Relaxed structures from a DFT study of randomly placed W atoms on Ir sites in IrAl (Pm-3m); 6.1 per 100 lattice sites, or 12% of the Ir sites

They can include metastable forms, forms that only their symmetry keeps from distorting, and reference structures, such as a clean host or a free molecule. Many lattices were held, and may come from another functional. Learned potentials proposed many of the starting structures, and made any amorphous part.

A periodic cell (106 Al, 93 Ir and 13 W atoms), relaxed in PBEsol with the lattice free:
212
Lattice="-0.0032 -11.9797 6.0245 3.0084 -5.9898 -12.0503 15.0435 2.9985 3.0113" pbc="T T T"
Ir 3.013 -6 -12.022
Al 4.53 -7.49 -10.546
Ir 6.012 -6.013 -9.052
Ir 9.038 -6.008 -9.057
Ir 3.005 -8.963 -8.995
Ir 6.025 -8.973 -9.021
Ir 2.984 -5.978 -9.046
Ir 12.01 -5.996 -9.022
Al 7.62 -4.479 -7.651
Al 4.403 -4.491 -7.647
Al 4.519 -13.461 -7.545
Al 4.509 -10.455 -7.522
Al 7.519 -10.469 -7.524
Al 10.526 -10.472 -7.526
Al 4.506 -7.46 -7.534
Al 7.524 -7.457 -7.535
Al 10.527 -7.477 -7.524
Al 13.54 -7.477 -7.535
Al 10.529 -4.477 -7.541
Al 13.555 -4.496 -7.544
Al 16.528 -4.504 -7.517
Ir 9.034 -11.949 -6.058
W 6.017 -14.97 -6.031
Ir 3.008 -14.944 -6.025
Ir 12.028 -11.98 -6.04
Ir 2.988 -11.944 -6.022
Ir 5.999 -11.932 -6.049
Ir 3.004 -8.972 -6.014
Ir 9.03 -8.962 -6.034
Ir 12.026 -8.979 -6.022
Ir 15.022 -8.967 -6.034
Ir 6.023 -8.92 -6.028
Ir 18.008 -8.947 -5.981
Ir 2.987 -6.005 -6.022
Ir 9.054 -5.995 -6.026
Ir 12.042 -5.975 -6.023
Ir 15.027 -5.993 -6.004
W 6.025 -5.741 -6.022
W 5.993 -3.244 -6.046
Ir 3.003 -2.995 -6.024
Ir 9.042 -3 -6.025
Ir 12.06 -2.997 -6.048
Ir 15.043 -2.992 -5.992
Al 10.635 -1.484 -4.631
Al 4.499 -16.471 -4.541
Al 7.507 -16.455 -4.511
Al 10.528 -16.456 -4.519
Al 4.51 -13.464 -4.525
Al 7.509 -13.469 -4.53
Al 10.524 -13.48 -4.537
Al 13.548 -13.472 -4.522
Al 4.517 -10.471 -4.532
Al 7.519 -10.486 -4.539
Al 10.518 -10.482 -4.52
Al 13.538 -10.488 -4.53
Al 16.519 -10.477 -4.51
Al 4.507 -7.461 -4.522
Al 7.548 -7.454 -4.52
Al 10.526 -7.471 -4.517
Al 13.531 -7.48 -4.527
Al 16.544 -7.459 -4.518
Al 1.486 -4.492 -4.531
Al 10.546 -4.462 -4.522
Al 13.549 -4.477 -4.518
Al 16.544 -4.481 -4.518
Al 13.561 -1.497 -4.517
Al 16.528 -1.493 -4.514
Al 4.4 -4.504 -4.41
Al 7.639 -4.456 -4.42
Ir 6.04 -8.978 -3.059
Ir 2.95 -14.952 -3.021
Ir 5.981 -14.963 -3.004
Ir 9.051 -14.982 -3.027
Ir 12.018 -14.978 -3.014
W 15.046 -14.976 -3.012
Ir 2.993 -11.978 -3.037
Ir 5.975 -11.958 -3.021
W 9.017 -11.981 -3.029
Ir 12.056 -11.96 -3.028
Ir 15.029 -11.942 -3.018
Ir 3.002 -8.994 -3.031
Ir 12.037 -8.967 -3.032
Ir 15.036 -8.956 -3.047
Ir 9.031 -8.934 -3.029
Ir 2.966 -5.997 -2.998
Ir 6.056 -5.991 -3.018
Ir 12.041 -5.986 -3.017
Ir 15.034 -5.988 -3.023
Ir 9.065 -5.938 -2.98
Ir 2.979 -3.002 -2.994
Ir 6.004 -3.018 -2.989
Ir 12.057 -3.008 -3.005
Ir 15.042 -3.01 -3.002
W 9.062 -2.738 -2.972
Al 1.361 -7.508 -1.593
Al 4.639 -7.483 -1.61
Al 4.49 -13.476 -1.521
Al 7.521 -13.487 -1.528
Al 10.526 -13.466 -1.522
Al 13.552 -13.47 -1.529
Al 16.542 -13.453 -1.532
Al 1.494 -10.474 -1.526
Al 4.521 -10.471 -1.527
Al 7.526 -10.485 -1.515
Al 10.516 -10.491 -1.526
Al 13.552 -10.467 -1.536
Al 16.533 -10.469 -1.539
Al 7.538 -7.487 -1.502
Al 10.531 -7.49 -1.51
Al 13.528 -7.499 -1.525
Al 16.543 -7.479 -1.518
Al 1.478 -4.506 -1.498
Al 4.518 -4.513 -1.496
Al 7.53 -4.472 -1.481
Al 10.55 -4.47 -1.482
Al 13.531 -4.492 -1.52
Al 16.543 -4.492 -1.518
Al 1.494 -1.493 -1.498
Al 4.505 -1.523 -1.492
Al 13.551 -1.485 -1.525
Al 7.41 -1.506 -1.392
Al 10.649 -1.489 -1.384
Ir 15.036 -8.974 -0.053
Ir 15.006 -5.999 -0.057
Ir 6 -12.021 -0.027
Ir 9.032 -11.957 0.018
Ir 12.079 -11.963 -0.026
Ir 15.038 -11.968 -0.013
Ir 3.042 -11.933 -0.011
Ir 6.031 -9.007 -0.038
Ir 9.043 -8.97 -0.009
Ir 12.024 -8.992 -0.031
W 3.018 -8.733 -0.021
W 3.006 -6.247 0.002
Ir 6.047 -5.966 -0.004
Ir 9.043 -5.994 0.016
Ir 12.033 -5.997 -0.006
Ir 3.037 -3.06 0.012
Ir 6.016 -3.011 0.047
Ir 9.041 -3.005 0.043
Ir 12.065 -3.009 0.04
Ir 15.007 -3.005 -0.028
Ir 3.033 -0.026 0.004
Ir 6.009 -0.017 0.048
Ir 9.037 0.018 0.037
Ir 12.059 0 0.01
Ir 15.039 -0.025 -0.022
Al 7.422 -13.494 1.414
Al 1.497 -13.491 1.499
Al 4.498 -13.488 1.511
Al 1.527 -10.478 1.516
Al 4.523 -10.482 1.517
Al 7.517 -10.514 1.479
Al 10.528 -10.498 1.505
Al 13.549 -10.47 1.502
Al 16.546 -10.466 1.508
Al 7.53 -7.497 1.504
Al 10.522 -7.512 1.517
Al 13.538 -7.494 1.506
Al 1.483 -4.497 1.528
Al 4.517 -4.512 1.524
Al 7.528 -4.493 1.524
Al 10.525 -4.495 1.519
Al 13.545 -4.52 1.539
Al 4.493 -1.512 1.506
Al 7.534 -1.505 1.521
Al 10.534 -1.491 1.536
Al 13.544 -1.492 1.533
Al 10.537 1.496 1.52
Al 13.561 1.512 1.487
Al 1.392 -7.482 1.621
Al 4.623 -7.484 1.622
W 9.021 -12.222 3.029
Ir 3.008 -12.036 3.013
Ir 6.005 -12.01 3.03
Ir 12.048 -11.982 3.002
Ir 15.041 -12.004 2.993
Ir 3.005 -9.001 2.991
W 6.065 -9.011 3.038
Ir 9.041 -9.034 3.016
Ir 12.016 -8.992 2.986
W 15.056 -8.985 3.005
Ir 9.029 -5.981 3.014
Ir 11.998 -5.995 2.993
Ir 15.042 -5.999 3.015
Ir 2.996 -5.929 3.012
Ir 6.046 -5.945 3.028
Ir 6.015 -2.976 3.024
Ir 9.02 -2.989 3.036
Ir 12.013 -3.025 3.024
Ir 15.024 -2.995 3.011
Ir 12.006 -0.033 3.018
W 15.049 0.013 3.025
Al 1.508 -10.52 4.531
Al 4.502 -10.51 4.504
Al 10.539 -10.492 4.511
Al 13.546 -10.482 4.511
Al 4.512 -7.465 4.511
Al 7.526 -7.49 4.533
Al 10.523 -7.511 4.502
Al 13.502 -7.506 4.501
Al 10.521 -4.497 4.523
Al 13.528 -4.497 4.506
Al 13.535 -1.488 4.52
Al 7.52 -10.51 4.556
Ir 6.024 -9.001 6.032
Ir 9.039 -8.979 6.035
Ir 12.013 -9.005 5.992
Ir 15.054 -8.984 6.018
Ir 11.991 -5.983 5.995
W 14.995 -6.016 6.058
Al 13.519 -7.504 7.546

A periodic cell (106 Al, 93 Ir and 13 W atoms), relaxed in PBEsol with the lattice free:
212
Lattice="-3.0137 12.0341 5.985 3.0137 -6.0267 11.9893 15.0535 3.005 -0.0004" pbc="T T T"
Al 1.499 1.5 1.493
Al 4.513 1.497 1.489
Al 7.535 1.491 1.501
Al 10.542 1.485 1.516
Al 7.534 4.499 1.502
Al 10.538 4.515 1.51
Al 13.548 4.516 1.497
Ir 2.998 0.008 3.005
Ir 5.997 0.014 3.01
Ir 0.007 3.003 3.041
Ir 3.024 3.003 3.007
Ir 6.028 2.998 3.005
Ir 9.032 3.005 3.011
Ir 12.041 3.04 2.995
Ir 15.047 3.004 3.008
Ir 0.001 6.015 2.998
Ir 3.002 6.003 2.97
Ir 6.006 5.996 2.985
Ir 9.021 6.013 2.971
Ir 12.044 6.026 3.019
Al 1.493 -1.501 4.497
Al 4.519 -1.511 4.513
Al 1.503 1.523 4.498
Al 4.511 1.506 4.51
Al 7.527 1.497 4.525
Al 10.53 1.513 4.5
Al 13.547 1.51 4.496
Al 1.507 4.507 4.488
Al 4.512 4.51 4.498
Al 7.525 4.507 4.509
Al 10.538 4.515 4.514
Al 13.549 4.53 4.508
Al -1.495 7.523 4.473
Al 1.503 7.521 4.468
Al 4.516 7.504 4.481
Al 7.518 7.51 4.495
Al 10.533 7.515 4.493
Al 13.559 7.514 4.493
Al 7.531 10.508 4.495
Al 10.53 10.517 4.483
Ir 9.048 9.036 5.949
Ir 2.985 0.023 5.986
Ir 5.991 -0.011 5.996
Ir 9.017 -0.007 6.002
W 12.034 0 5.995
Ir 15.071 0.008 5.96
Ir 0.026 3.03 6.008
Ir 3.01 3.016 6.027
Ir 6.003 2.998 5.988
Ir 9.024 2.979 6.041
Ir 12.064 3.042 5.987
Ir 15.068 3.042 5.989
Ir 0.005 6.028 5.978
Ir 2.985 6.016 5.956
Ir 5.976 6 5.991
W 9.032 6.007 5.99
Ir 12.086 6.041 6.002
Ir 0.002 9.02 5.982
Ir 2.99 9.014 5.965
Ir 5.992 8.988 5.971
Ir 12.07 9.036 5.962
Ir -0.014 12.013 6.007
Ir 2.97 12.019 5.99
W 6.027 12.019 5.997
Ir 9.062 12.04 5.964
Ir 12.058 12.011 5.967
Ir 12.031 14.987 5.986
Al 1.491 -1.514 7.49
Al 4.409 -1.462 7.488
Al 7.616 -1.455 7.496
Al 10.551 -1.534 7.501
Al 1.495 1.526 7.521
Al 4.507 1.516 7.518
Al 7.523 1.489 7.505
Al 10.552 1.491 7.507
Al 13.542 1.509 7.477
Al 1.507 4.534 7.5
Al 4.508 4.522 7.501
Al 7.53 4.508 7.503
Al 10.556 4.519 7.495
Al 13.556 4.532 7.487
Al 1.509 7.539 7.471
Al 4.493 7.538 7.466
Al 7.525 7.541 7.466
Al 10.551 7.532 7.479
Al 13.554 7.538 7.473
Al -1.518 10.536 7.472
Al 1.501 10.538 7.48
Al 4.508 10.531 7.487
Al 7.526 10.539 7.478
Al 10.537 10.54 7.462
Al 13.536 10.544 7.463
Al 10.525 13.53 7.479
W 6.022 -3.042 8.779
Ir 2.998 6.048 8.925
Ir -0.032 6.068 8.946
Ir 6.025 6.062 8.949
Ir 12.055 12.051 8.947
Ir 2.99 -3.011 8.989
Ir 9.089 -3.045 9.028
Ir 12.066 -0.059 8.992
Ir 2.983 0.024 8.972
Ir 6.004 -0.042 8.977
Ir 9.042 -0.026 9.003
W 15.036 -0.004 9.004
Ir -0.01 3.046 8.979
Ir 6.026 3.01 8.956
Ir 12.055 3.035 8.975
Ir 15.024 3.023 8.98
Ir 9.053 6.008 8.98
Ir 12.085 6.049 8.984
Ir -0.015 9.049 8.957
Ir 5.99 9.03 8.982
W 9.035 9.045 8.967
Ir 12.073 9.044 8.966
Ir 2.986 9.064 8.977
Ir 5.984 12.04 9.024
Ir 9.047 12.065 8.974
W 2.999 3.039 9.246
W 9.055 2.98 9.231
Al 1.458 7.539 10.427
Al 4.547 7.534 10.425
Al 4.5 -4.55 10.479
Al 7.541 -1.553 10.474
Al 4.497 -1.531 10.469
Al 10.562 -1.527 10.501
Al 13.561 -1.534 10.516
Al 16.541 -1.535 10.503
Al 1.395 1.418 10.499
Al 4.601 1.41 10.497
Al 7.424 1.379 10.485
Al 10.67 1.368 10.476
Al 13.542 1.494 10.497
Al 16.554 1.499 10.503
Al 13.553 4.517 10.487
Al 7.464 4.614 10.463
Al 10.639 4.623 10.473
Al 1.381 4.669 10.475
Al 4.633 4.651 10.475
Al 7.567 7.534 10.481
Al 10.523 7.528 10.473
Al 13.539 7.534 10.472
Al 4.501 10.523 10.502
Al 7.509 10.53 10.483
Al 10.546 10.535 10.481
Al 13.517 10.551 10.476
W 9.052 2.97 11.723
W 3 3.078 11.749
Ir -0.007 9.039 11.938
W 3.017 -3.034 11.987
Ir 6.059 -3.048 11.954
Ir 9.054 -3.038 12.001
Ir 12.056 -2.994 12.006
Ir 15.053 -3.031 12.013
Ir 6.024 -0.067 12.004
Ir 9.032 -0.05 12.001
Ir 3.001 0.017 11.994
Ir 12.048 -0.03 12.011
Ir 15.025 -0.012 12.027
Ir 6.034 2.99 12.01
Ir 12.061 2.997 11.989
Ir 15.027 2.994 12.009
Ir -0.087 6.032 11.987
Ir 6.09 6.042 11.997
Ir 9.063 5.993 12
Ir 12.064 6.033 11.981
Ir 15.033 6.017 12.001
W 3.005 6.144 11.997
Ir 6.019 9.013 11.987
Ir 9.043 9.007 11.998
Ir 12.043 9.002 11.975
W 3.018 8.859 12.199
Al 4.505 1.502 13.45
Al 7.537 -1.552 13.478
Al 4.502 -1.541 13.477
Al 1.518 1.503 13.461
Al 7.533 1.479 13.455
Al 10.546 1.471 13.464
Al 13.542 1.475 13.492
Al 16.57 1.476 13.48
Al 1.496 4.522 13.478
Al 4.527 4.516 13.47
Al 7.564 4.482 13.453
Al 10.543 4.491 13.457
Al 13.547 4.498 13.475
Al 7.59 7.517 13.484
Al 10.528 7.508 13.478
Al 13.528 7.502 13.488
Al 10.554 10.499 13.466
Al 13.505 10.538 13.491
Al 1.321 7.418 13.56
Al 4.68 7.403 13.573
Ir 9.042 2.963 14.938
Ir 3.016 2.984 14.962
Ir 6.032 2.985 14.979
Ir 12.044 2.995 14.957
Ir 15.062 2.989 14.974
Ir -0.053 5.936 15.004
Ir 6.083 5.949 15.001
Ir 3.004 5.979 15.028
Ir 9.057 5.976 14.958
Ir 12.052 5.976 14.959
Ir 15.057 5.984 14.976
Ir 9.046 8.994 15.002
Ir 12.029 8.96 14.994
Al 1.51 4.488 16.478
Al 4.512 4.497 16.472
Al 7.556 4.478 16.489
Al 4.526 7.486 16.472
Al 7.556 7.489 16.496
Al 10.537 7.49 16.487
Al 13.528 7.478 16.493

A periodic cell (106 Al, 93 Ir and 13 W atoms), relaxed in PBEsol with the lattice free:
212
Lattice="-0.0027 -5.9839 12.0621 -9.03 8.9755 6.0329 -12.0437 -8.9802 -3.0149" pbc="T T T"
Al -13.537 -7.506 -1.509
Al -10.541 -7.491 -1.509
Al -7.667 -4.621 -1.34
Ir -12.047 -8.967 0.032
Ir -12.04 -5.988 0.032
Ir -9.109 -3.005 0.017
Ir -6.067 -3.026 -0.036
Ir -15.048 -6.018 0.057
Ir -9.09 -6.015 0.091
Al -4.52 -1.527 1.239
Al -7.649 -1.507 1.408
Al -1.381 -1.505 1.381
Al -13.564 -7.497 1.513
Al -10.561 -7.506 1.54
Al -16.546 -4.501 1.51
Al -13.563 -4.497 1.506
Al -10.566 -4.485 1.536
Al -7.522 -4.479 1.541
Al -4.529 -4.471 1.51
Al -13.551 -1.474 1.506
Al -10.561 -1.49 1.52
Al -4.511 1.478 1.514
Ir -9.037 -8.973 3.034
Ir -15.054 -5.986 3.047
Ir -12.066 -5.986 3.033
Ir -9.065 -5.989 3.03
Ir -6.025 -5.965 2.988
Ir -18.044 -3.039 3.012
Ir -15.041 -3.001 3.016
Ir -12.063 -2.991 3.016
Ir -9.058 -3.01 3.035
W -6.014 -2.737 3.038
W -3.007 -2.745 3.023
W -6.005 -0.263 3.019
W -3.018 -0.276 3.018
W -18.048 -0.009 3.012
Ir -15.014 0.036 3.005
Ir -12.028 -0.007 3.013
Ir -9.04 0.01 3.024
Ir -8.985 2.964 3.043
Ir -6.01 2.957 3.042
Ir -12.031 -8.959 3.066
Al -10.549 -10.465 4.526
Al -10.546 -7.467 4.545
Al -7.527 -7.472 4.533
Al -16.561 -4.484 4.516
Al -13.561 -4.481 4.526
Al -10.564 -4.48 4.519
Al -7.533 -4.48 4.527
Al -4.486 -4.476 4.533
Al -19.551 -1.489 4.525
Al -16.556 -1.479 4.51
Al -13.564 -1.473 4.503
Al -10.55 -1.489 4.513
Al -16.592 1.491 4.541
Al -13.546 1.519 4.51
Al -10.534 1.498 4.518
Al -7.504 1.469 4.531
Al -4.502 1.466 4.535
Al -10.511 4.472 4.503
Al -7.478 4.468 4.523
Al -13.544 -10.485 4.564
Al -13.551 -7.467 4.56
Al -1.386 -1.502 4.647
Al -13.488 4.475 4.558
Al -7.64 -1.493 4.652
Al -4.505 -1.5 4.806
Ir -12.032 -11.931 6.023
Ir -15.056 -8.962 6.048
Ir -9.088 -8.975 6.009
Ir -15.061 -5.972 6.04
Ir -12.072 -5.97 6.041
W -6.001 -5.964 6.01
Ir -9.1 -5.948 6.01
Ir -18.055 -3 6.032
Ir -15.063 -2.983 6.013
Ir -12.064 -2.978 6.013
Ir -15.044 -0.003 6.034
Ir -12.048 0.003 6.017
Ir -12.023 2.977 6.042
Ir -9.015 2.979 6.032
Ir -6.004 2.978 6.044
Ir -11.995 5.933 5.999
Ir -8.99 5.935 6.011
Ir -12.065 -8.953 6.054
Ir -9.085 -2.986 6.056
Ir -6.055 -2.976 6.078
Ir -2.954 -3.022 6.065
Ir -18.068 -0.001 6.079
Ir -9.061 0.02 6.059
Ir -6.038 0.036 6.086
Ir -2.976 0.028 6.092
Ir -15.056 2.955 6.054
Al -7.553 -7.387 7.447
Al -10.544 -10.485 7.549
Al -10.528 -7.468 7.548
Al -16.568 -4.485 7.524
Al -13.555 -4.474 7.529
Al -10.559 -4.486 7.54
Al -7.523 -4.513 7.542
Al -1.501 -4.519 7.55
Al -19.558 -1.493 7.539
Al -16.579 -1.488 7.523
Al -13.553 -1.489 7.518
Al -10.557 -1.486 7.532
Al -13.551 1.507 7.545
Al -10.548 1.504 7.546
Al -7.514 1.515 7.547
Al -10.526 4.495 7.544
Al -7.507 4.489 7.533
Al -13.552 -10.488 7.557
Al -16.548 -7.482 7.553
Al -13.553 -7.48 7.561
Al -4.539 -7.505 7.552
Al -4.501 -4.507 7.553
Al -7.513 -1.49 7.55
Al -4.51 -1.507 7.579
Al -16.563 1.502 7.557
Al -4.509 1.5 7.563
Ir -9.082 -11.972 9.04
W -8.836 -8.974 9.048
Ir -18.043 -5.983 9.007
Ir -15.047 -5.961 9.033
Ir -12.061 -5.974 9.045
Ir -3.028 -6 9.042
Ir -18.069 -2.998 9.027
Ir -15.083 -2.998 8.996
Ir -12.052 -2.999 9.007
Ir -9.011 -2.984 9.011
Ir -3.021 -2.985 9.02
Ir -15.082 -0.01 9.007
Ir -12.05 0.011 9.015
Ir -9.001 0.013 9.018
Ir -12.021 3.009 9.027
Ir -9.016 2.984 9.023
Ir -6.011 2.995 9.043
Ir -9.002 5.967 9.043
Ir -12.042 -11.952 9.073
W -6.301 -9.157 9.057
Ir -12.022 -8.958 9.058
Ir -15.052 -8.935 9.056
Ir -6.025 -5.992 9.077
Ir -9.078 -5.941 9.06
Ir -21.033 -3.002 9.063
Ir -6.034 -2.973 9.058
Ir -6.009 0.009 9.07
Al -10.421 -1.493 10.442
Al -10.548 -10.496 10.544
Al -4.534 -7.501 10.51
Al -19.581 -4.534 10.541
Al -16.562 -4.504 10.537
Al -13.549 -4.467 10.536
Al -7.525 -4.469 10.544
Al -4.512 -4.493 10.54
Al -1.499 -4.477 10.544
Al -10.544 -4.45 10.535
Al -16.57 -1.495 10.544
Al -13.664 -1.499 10.455
Al -13.56 1.476 10.538
Al -10.519 1.484 10.539
Al -7.525 4.485 10.543
Al -13.562 -10.483 10.563
Al -16.546 -7.471 10.552
Al -13.545 -7.477 10.554
Al -10.545 -7.47 10.552
Al -7.554 -7.382 10.617
Al -7.507 -1.501 10.571
Al -4.502 -1.51 10.578
Al -7.518 1.501 10.557
Al -10.531 4.477 10.556
Ir -18.023 -5.996 12.013
Ir -15.023 -5.991 12.036
Ir -3.004 -6.003 12.039
Ir -18.107 -3.021 11.975
Ir -15.071 -3.048 12.017
W -12.021 -2.758 12.036
W -12.019 -0.232 12.042
Ir -8.992 0 12.044
Ir -12.005 2.912 12.046
Ir -9.009 2.989 12.013
Ir -15.047 -8.963 12.077
Ir -12.066 -8.977 12.069
Ir -9.083 -5.952 12.067
Ir -6.061 -5.952 12.056
Ir -12.042 -5.94 12.058
Ir -9.017 -3.01 12.06
Ir -6.049 -2.987 12.072
W -3.012 -3.006 12.078
Ir -15.069 -0.023 12.065
Ir -6.013 0.012 12.065
Al -16.674 -1.614 13.391
Al -16.583 -4.491 13.542
Al -16.547 -7.466 13.564
Al -19.571 -4.48 13.564
Al -13.552 -4.451 13.576
Al -10.536 -4.461 13.585
Al -7.513 -4.494 13.581
Al -13.592 -1.495 13.613
Al -7.498 -1.511 13.57
Al -4.499 -1.512 13.577
Al -10.506 1.47 13.576
Al -7.511 1.497 13.565
Al -10.414 -1.497 13.67
Ir -21.057 -5.99 15.075
Ir -12.007 -3.018 15.087
W -15.109 -2.834 15.101
Ir -12.035 0.005 15.076
Ir -8.958 -0.044 15.102
Ir -5.975 -0.024 15.06
W -9.024 2.978 15.08
Al -10.528 1.486 16.569
Al -7.49 1.491 16.578
